How well do first-principles methods describe Ti3S4 (C2/m)?

Density: calculated: r2SCAN meta-GGA 3.75 g/cm³ | lab: 3.798 g/cm³ (monoclinic superstructure of NiAs type, powder, pycnometry)